{"formula": "orthorhombic perovskite O3OsSr", "case": "(010) slab, top layer O, then Os", "xc": "r2SCAN", "work function [eV]": 5.03}
{"formula": "AsBaO6Pt", "sg": "P312, No. 149", "case": "(10-10) slab, top layer a half layer of BaO2, then Pt", "xc": "r2SCAN", "work function [eV]": 4.78}
{"formula": "PtTa6V", "sg": "Pm-3, No. 200", "case": "(110) slab, top layer VPt, then 2 Ta", "xc": "r2SCAN", "work function [eV]": 4.15}
{"formula": "Y4Sb3", "sg": "I-43d", "case": "(110) surface, ending in half a plane of Sb over Y", "xc": "r²SCAN+rVV10", "work function [eV]": 3.63}
{"formula": "C4Nb3Zr", "sg": "R-3m, No. 166", "case": "(01-18) slab, top layer C4Nb3Zr, then C4Nb3Zr", "xc": "r2SCAN", "work function [eV]": 3.48}
{"formula": "Mg2PtZn3", "sg": "R-3m, No. 166", "case": "(01-12) slab, top layer Mg, then PtZn", "xc": "r2SCAN", "work function [eV]": 3.77}
{"formula": "SmRu2", "sg": "P63/mmc", "case": "(10-11) surface, ending in Ru over SmRu", "xc": "r2SCAN", "work function [eV]": 3.33}
{"formula": "D03 Fe3Ga", "sg": "Fm-3m", "case": "(111) surface, ending in Fe over Fe and Ga", "xc": "r2SCAN", "work function [eV]": 3.92}
{"formula": "Al3Hf2Pt", "sg": "R-3m, No. 166", "case": "(0001) slab, top layer Hf, then Pt", "xc": "r2SCAN", "work function [eV]": 3.83}
{"formula": "Fe5Th", "sg": "P6/mmm, No. 191", "case": "(0001) slab, top layer ThFe2, then 3 Fe", "xc": "r2SCAN", "work function [eV]": 3.91}
{"formula": "Ni3Pd7", "sg": "C2/m, No. 12", "case": "(510) slab, top layer Ni3Pd7, then Ni3Pd7", "xc": "r2SCAN", "work function [eV]": 4.84}
{"formula": "IrSi2Y2", "sg": "C2/m, No. 12", "case": "(20-1) slab, top layer Y, then YSi", "xc": "r2SCAN", "work function [eV]": 2.81}
{"formula": "C3Ga2Zr5", "sg": "R-3m, No. 166", "case": "(10-11) slab, top layer Zr, then C, Ga, Zr and Zr", "xc": "r2SCAN", "work function [eV]": 3.21}
{"formula": "BaCa2Mg9", "sg": "R-3m, No. 166", "case": "(0001) slab, top layer 3 Mg, then BaMg2", "xc": "r2SCAN", "work function [eV]": 3.87}
{"formula": "Ta2V3Si", "sg": "P63/mmc", "case": "(11-20) surface, ending in 2 V over Ta2VSi", "xc": "r2SCAN", "work function [eV]": 3.45}
{"formula": "AlRhY4", "sg": "F-43m, No. 216", "case": "(100) slab, top layer Y, then 2 Y", "xc": "r2SCAN", "work function [eV]": 2.87}
{"formula": "AuErNi4", "sg": "F-43m, No. 216", "case": "(111) slab, top layer Au, then Ni", "xc": "r2SCAN", "work function [eV]": 4.87}
{"formula": "C3Hf4N", "sg": "R-3m, No. 166", "case": "(10-11) slab, top layer N, then Hf", "xc": "r2SCAN", "work function [eV]": 4.53}
{"formula": "FePTa4", "sg": "P4/mcc, No. 124", "case": "(100) slab, top layer Ta, then Ta and Fe", "xc": "r2SCAN", "work function [eV]": 4.03}
{"formula": "Rh3Y4Zn", "sg": "Pmmm, No. 47", "case": "(011) slab, top layer YRh, then YRh and YRh", "xc": "r2SCAN", "work function [eV]": 3.20}
{"formula": "SeTi", "sg": "Pnma, No. 62", "case": "(001) slab, top layer Se, then Ti", "xc": "r2SCAN", "work function [eV]": 4.06}
{"formula": "BiO4Pd2", "sg": "P-1, No. 2", "case": "(01-1) slab, top layer O, then O and Bi", "xc": "r2SCAN", "work function [eV]": 4.91}
{"formula": "Sr4AgZn3", "sg": "Pmm2", "case": "(001) surface, ending in Sr over Zn, Zn, Sr, Sr and Zn", "xc": "r2SCAN", "work function [eV]": 2.39}
{"formula": "NbNiTe5", "sg": "Cmcm, No. 63", "case": "(041) slab, top layer Te (out of NiTe2), then Te, a half layer of Te, Ni, a half layer of Te and Te", "xc": "r²SCAN+rVV10", "work function [eV]": 4.75}
{"formula": "Fe2Si2Tm", "sg": "I4/mmm, No. 139", "case": "(001) slab, top layer Tm, then Si", "xc": "r2SCAN", "work function [eV]": 2.67}
{"formula": "Heusler MgNi2In", "sg": "Fm-3m", "case": "(100) surface, ending in MgIn over 2 Ni", "xc": "r2SCAN", "work function [eV]": 3.51}
{"formula": "ScMgPt2Ga4", "sg": "Amm2", "case": "(102) surface, ending in half a plane of Mg over Sc", "xc": "r2SCAN", "work function [eV]": 3.52}
{"formula": "Sr8Mn2FeN8", "sg": "C2/m", "case": "(100) surface, ending in Sr over N and Sr", "xc": "r2SCAN", "work function [eV]": 2.55}
{"formula": "Ca3In3IrSn2", "sg": "P-62m, No. 189", "case": "(10-10) slab, top layer Ca, then Sn", "xc": "r2SCAN", "work function [eV]": 3.42}
{"formula": "LaPt2Zn3", "sg": "P6/mmm, No. 191", "case": "(10-11) slab, top layer Zn, then Pt", "xc": "r2SCAN", "work function [eV]": 4.21}
{"formula": "B4Eu2Rh5", "sg": "Fmmm, No. 69", "case": "(001) slab, top layer a half layer of Rh, then Eu", "xc": "r2SCAN", "work function [eV]": 3.25}
{"formula": "Al2NiPt2ZnZr3", "sg": "Amm2, No. 38", "case": "(011) slab, top layer Pt, then Zr", "xc": "r2SCAN", "work function [eV]": 4.45}